First-principles data

monoclinic BeAl2SiN4 in Pc; derived from the RPA on the volume (on r2SCAN's orbitals); ρ_RPA 3.237 g cm⁻³
monoclinic Sr2Al2SiO7 in P21; derived from the RPA on the volume (on r2SCAN's orbitals); ρ_RPA 3.777 g cm⁻³